Simulation summary

PBE predicts that ordered Mg0.5Zn0.5O (Pm, no. 6) has a volume of 12.8 Å³ per atom.

PBE0@PBE predicts that Mg3CdZn2O6 (Cm, no. 8) (biaxially strained by +1% in the (001) plane) has a calculated smallest direct gap of 3.632 eV.

PBE+D3(BJ) gives BiSb3S2Te4 (R3m, no. 160) a calculated band gap of 0.00 eV.

PET-OMat-S (machine-learned potential) predicts that ZrWTe8 (P422) (remark: without LO-TO splitting) has a highest zone-center phonon frequency of 200 cm⁻¹.